First-principles data

At the RPA@r2SCAN level, monoclinic B8As3P5 (Cm) shows an energy of mixing from BP and BAs in the P63mc structure of 16.03 meV/atom.